Simulation summary

BaBOF3 (Cc) by DD-r2SCANH with spin-orbit coupling => calculated band gap 11.97 eV
Sr4FeBe(CN)4 (C2/m) by DFT-r2SCAN => calculated band gap 0.00 eV
Tl2Zn3Se4 (Ibam) by DFT-HSE06 => calculated band gap 1.89 eV
LaLiO2 (P4/nmm, #129) by DFT-r2SCAN => calculated band gap 3.85 eV